Relaxed structures from a DFT study of the aqueous oxidation of the Ge-H bond of GeH3-H by H2O2 with NH3; 3 further explicit waters, its parts already together, one-step oxidation

They can include metastable forms and fragments. Learned potentials proposed many of the starting structures.

The reactants' complex (1 Ge, 15 H, 1 N and 5 O atoms, singlet), relaxed in B3LYP-D4 in a continuum of water:
22
pbc="F F F"
Ge -0.528 1.638 -1.737
H 0.467 2.168 -0.689
O 0.876 -1.144 2.342
O -0.481 -1.173 1.852
N -1.204 1.367 2.049
O 2.303 -0.19 0.272
O 1.471 -1.629 -1.895
O -0.711 -2.509 -0.523
H -1.371 0.51 -1.122
H -1.451 2.787 -2.185
H 0.245 1.1 -2.954
H 1.397 -0.806 1.558
H -0.782 -0.185 1.928
H -0.491 1.978 1.643
H -2.073 1.558 1.544
H -1.348 1.675 3.013
H 2.04 -0.677 -0.552
H 2.022 0.725 0.116
H 1.176 -1.011 -2.581
H 0.636 -1.962 -1.475
H -0.647 -1.999 0.323
H -1.545 -2.221 -0.925

The products' complex (1 Ge, 15 H, 1 N and 5 O atoms, singlet), relaxed in B3LYP-D4 in a continuum of water:
22
pbc="F F F"
Ge 2.402 -1.201 1.434
H 1.021 -0.213 -0.296
O 0.915 -0.455 0.694
O -1.424 2.378 -0.896
N 1.027 0.281 -1.876
O -1.525 -1.588 0.721
O -2.57 -0.145 -1.366
O -0.08 1.919 1.546
H 2.005 -1.472 2.891
H 2.719 -2.496 0.666
H 3.55 -0.183 1.322
H 0.683 -0.428 -2.527
H -0.974 2.255 -0.031
H 1.933 0.595 -2.23
H 0.386 1.077 -1.934
H -1.853 1.511 -1.07
H -0.595 -1.235 0.748
H -1.433 -2.531 0.52
H -2.241 -0.705 -0.618
H -3.534 -0.138 -1.269
H 0.304 1.033 1.317
H -0.716 1.741 2.255
